First-principles data

Formula, System, Functional, Remark, Molecular adsorption energy (negative if bound) [eV]
non-crystalline SiO2 with 4.1 surface OH groups per square nanometer, "bis(cyclopentadienyl)ruthenium adsorbed on a full inhibitor layer of trimethoxy(propyl)silane (bound by Si(nPr)(OMe)3 + H* → SiC5H13O2* + CH4O; 2.8 per nm²), 1.45 nm² supercell", r²SCAN+rVV10, not checked against measurements; one patch of a glass that a learned potential made; the slab has a lower form, -0.51
"amorphous Si3N4 film surface with NH2 and NH site densities of 4.3 and 4.3 nm⁻², respectively", "MoCl5 adsorbed on a full inhibitor layer of trichloro(propyl)silane (bound by Si(nPr)Cl3 + H* → SiC3H7Cl2* + HCl; 2.6 per nm²), less one molecule per cell,, 1.16 nm² supercell", optB88-vdW//r²SCAN+rVV10, not checked against measurements; one patch of a glass that a learned potential made; the slab has a lower form, -0.82